formula & system & theory & remark & energy of the transition state less that on the clean surface, both relative to the gas [eV] \\
\hline
the reaction Ru(hfac)2(CO)2* → Ru(hfac)(CO)2* + hfac* on Ru(0001) precovered with 23.9 B per nm² & 1.59 nm² cell, hfac: hexafluoroacetylacetonate & r2SCAN+rVV10//rev-vdW-DF2 & the same calculation in rev-vdW-DF2 missed its lab check on clean surfaces' barriers; the surface itself rearranges; the search may have missed a lower arrangement of the layer; the clean surface was searched harder than the layer; only an estimate, as no saddle converged; the clean surface's value is doubtful; it binds differently on the clean surface & 2.90 \\
reaction MoCp2Cl2* + O* → MoCpCl2* + cyclo[CH(O)CHCHCHCH]* on Mo(110) precovered with 9.1 O per nm² & slab cell with a surface area of 1.75 nm² & optB88-vdW//rev-vdW-DF2 & the same calculation in rev-vdW-DF2 missed its lab check on clean surfaces' barriers; the barrier may be far too high, as the path may not begin at the reactant's lowest pose; the clean surface was searched harder than the layer; only an estimate, as no saddle converged; it binds differently on the clean surface; the clean surface's cell may differ in width; the clean surface's value is doubtful & 1.14 \\
reaction Rh(EtCp)(cod)* → Rh(cyclo[CH2CH2CHCHCH2CHCHCH])(EtCp)* + H* on Rh(111) precovered with 10.2 H per nm² & 1.57 nm² cell, cod: 1,5-cyclooctadiene & RPBE//rev-vdW-DF2 & - & 0.12 \\
CO loss from adsorbed Ir(hfac)(CO)$_2$, Ir(hfac)(CO)$_2$* → Ir(hfac)(CO)* + CO*, on Ir(211) at an Al precoverage of 4.4 nm⁻² & 1.82 nm² cell, hfac: hexafluoroacetylacetonate & rev-vdW-DF2 & this method missed its lab check on clean surfaces' barriers; the clean surface's value is doubtful & -0.99 \\